Calculated properties

TaB/3C-SiC (001) interface by DFT-r2SCAN → interface energy E_int 2.73 J m⁻²
cubic ZnS (110) with a cubic Ta (110) overlayer by r²SCAN+rVV10 with HSE06 band edges (remark: this method failed a lab check: a barrier's change between two metals on one substrate) → electron barrier height 0.70 eV, hole barrier height 2.70 eV [observed: Ta on ZnS: Schottky barrier for electrons = 1.1 eV (300 K, n-type, highest reported value)]
film of Rh (001) on BN (110) (zinc blende structure) by r²SCAN+rVV10 with HSE06 band edges → electron barrier height 3.29 eV
R-3m AgInO2(01-12) on I-42d CdSiAs2(110) by r²SCAN+rVV10 → interface separation energy 1.27 J m⁻², minimum interfacial distance 1.61 angstrom, interface dipole Δ -0.50 eV
F-43m SiGe(110) on I-42d CuInSe2(110) by r²SCAN+rVV10 (remark: not checked against measurements) → Ev(SiGe) - Ev(CuInSe2) 0.15 eV, Ec(SiGe) - Ec(CuInSe2) 0.82 eV
P4/mmm K2PdCl4(001) on Fm-3m K2PtCl6(100) by r²SCAN+rVV10 with HSE06 band edges → Ev(K2PdCl4) - Ev(K2PtCl6) 0.88 eV, Ec(K2PdCl4) - Ec(K2PtCl6) 1.01 eV
CoSi2(111) contact to Si(111) in the type-B epitaxial orientation, with sulfur substituted for silicon at the interface, at a coverage of 1.95 × 10¹⁴ atoms cm⁻² by DFT-r2SCAN (remark: the contact is strongly strained; a lone dopant may differ; an idealized interface; this method failed its lab check) → site energy when replacing cobalt in the interior of CoSi2, with the main interface site taken as zero 1.67 eV, site energy when replacing silicon in the interior of CoSi2, with the main interface site taken as zero 1.72 eV
a-Al2O3 with a crystalline W3YC4 metal gate, interfacial oxygen 7 nm⁻² by r²SCAN with HSE06 band edges (remark: a learned potential made the glass; doubtful) → hole barrier height 4.067 eV
AlAs0.0625Sb0.9375/Al0.5Ga0.5Sb heterojunction (substrate: InAs(110)) by HSE06 + spin-orbit coupling → Ec(Al0.5Ga0.5Sb) - Ec(AlAs0.0625Sb0.9375) -0.036 eV, Ev(AlAs0.0625Sb0.9375) - Ev(Al0.5Ga0.5Sb) -0.272 eV, computed band gap Eg of AlAs0.0625Sb0.9375 1.426 eV, computed band gap Eg of Al0.5Ga0.5Sb 1.118 eV
orthorhombic CaAg (001)/hexagonal CdSe (10-10) interface by r²SCAN+rVV10 (remark: this method failed a lab check: work of separation) → interface separation energy 1.20 J m⁻²
YScO3/LaAl0.75Sc0.25O3 heterojunction (substrate: YScO3(001)) by a dielectric-dependent hybrid + spin-orbit coupling → Ev(YScO3) - Ev(LaAl0.75Sc0.25O3) -0.035 eV, computed band gap Eg of YScO3 6.718 eV, computed band gap Eg of LaAl0.75Sc0.25O3 6.029 eV
Au3Cu/AlGaSb2 (001) interface by r²SCAN with HSE06 band edges (remark: this method failed its lab check) → electron barrier height 0.56 eV, hole barrier height 0.29 eV
P63/mmc Er(0001) on R-3c PrAlO3(0001) by r²SCAN+rVV10 → minimum interfacial distance 2.09 angstrom, interface dipole Δ 0.21 eV
Ta5B6/3C-SiC (110) interface by r²SCAN with HSE06 band edges (remark: this method failed its lab check) → electron barrier height 0.53 eV, hole barrier height 1.69 eV
film of Au (001) on RuB2 (110) (ruthenium diboride type) by r²SCAN+rVV10 → work of interfacial separation per unit area 2.88 J m⁻², work of adhesion (capped at twice the metal surface energy) 2.79 J m⁻², contact angle 0 °, film–substrate separation 1.97 angstrom
AlSb/In0.5Ga0.5As0.5Sb0.5 heterojunction (substrate: AlSb(110)) by HSE06 + spin-orbit coupling → Ec(In0.5Ga0.5As0.5Sb0.5) - Ec(AlSb) -1.141 eV, Ev(AlSb) - Ev(In0.5Ga0.5As0.5Sb0.5) -0.220 eV, computed band gap Eg of AlSb 1.543 eV, computed band gap Eg of In0.5Ga0.5As0.5Sb0.5 0.181 eV
Fm-3m PaN(100) on P42/nmc HfO2(001) by r²SCAN+rVV10 (remark: this method failed a lab check: work of separation) → interface separation energy 2.03 J m⁻²
TiZn3/AlN (0001) interface by r²SCAN with HSE06 band edges (remark: this method failed its lab check) → electron barrier height 2.65 eV, hole barrier height 2.95 eV
Pnma SrZrO3(010) on Fm-3m Au(100) by r²SCAN+rVV10 (remark: an idealized interface; this method failed its lab check) → frozen-ion inverse interfacial capacitance -0.5 m²/F, interface contribution to EOT (frozen ions) -0.2 angstrom
orthorhombic Si2CN4 (100)/SiO2 (110) (I-42d) interface by r²SCAN+rVV10 → minimum interfacial distance 1.62 angstrom
WS2/WSe2 van der Waals heterostructure by r²SCAN+rVV10 with HSE06 band edges → Ec(WS2) - Ec(WSe2) -0.280 eV
V3Sb on Ga2AsSb(001) by DFT-r2SCAN → interface energy E_int 0.84 J m⁻²
cubic AlAs (110)/cubic Ca3PN (110) interface by r²SCAN+rVV10 → interface separation energy 0.90 J m⁻², minimum interfacial distance 1.80 angstrom, interface dipole Δ 2.14 eV
P21/m MoTe2(001) on C2/m In2Si2O7(010) by r²SCAN+rVV10 with HSE06 band edges (remark: this method failed a lab check: a barrier's change between two metals on one substrate) → electron barrier height 2.49 eV, hole barrier height 2.29 eV